Mg3MoO6 (space group R-3, No. 148), (11-20) surface plane
functional: r2SCAN meta-GGA
surface energy: 1.04 J/m2

C15 Al2Gd, (111) surface plane
functional: r2SCAN meta-GGA
surface energy: 1.31 J/m2

Hf2Zn (space group I4/mmm, No. 139), (105) surface plane
functional: r2SCAN meta-GGA
surface energy: 1.98 J/m2

YHf3N4 (space group P63/mmc), (10-10) surface
functional: r2SCAN meta-GGA
surface energy: 2.04 J/m2

CoMn6Ru (space group Cmmm, No. 65), (001) surface plane
functional: r2SCAN meta-GGA
surface energy: 2.12 J/m2

Rb2S2 (space group P-62m, No. 189), (21-30) surface plane
functional: r2SCAN+rVV10
surface energy: 0.36 J/m2

Sc3Mg2Pd3 (space group P4/mmm), (001) surface
functional: r2SCAN meta-GGA
surface energy: 1.01 J/m2

Bi8Se3 (space group R-3m, No. 166), (0001) surface plane
functional: r2SCAN+rVV10
surface energy: 0.26 J/m2

MnPt5 (space group Cmmm, No. 65), (010) surface plane
functional: r2SCAN meta-GGA
surface energy: 1.89 J/m2

Ni3Sn7 (space group Im-3m, No. 229), (211) surface plane, no spin
functional: r2SCAN meta-GGA
surface energy: 0.34 J/m2

F4LaTl (space group P4/mmm, No. 123), (001) surface plane
functional: r2SCAN meta-GGA
remark: may be polar
surface energy: 1.04 J/m2

CuInTe2 (space group I-42d, No. 122), (102) surface plane
functional: r2SCAN+rVV10
surface energy: 0.51 J/m2

MnRhZn6 (space group Fm-3m, No. 225), (211) surface plane
functional: r2SCAN meta-GGA
surface energy: 1.29 J/m2

CaP2Pd4 (space group P42/mnm, No. 136), (201) surface plane
functional: r2SCAN meta-GGA
surface energy: 1.14 J/m2

CdHgO2 (space group C2/m, No. 12), (100) surface plane
functional: r2SCAN meta-GGA
surface energy: 0.47 J/m2

LuCuS2 (space group P3m1), (11-20) surface
functional: r2SCAN meta-GGA
surface energy: 0.81 J/m2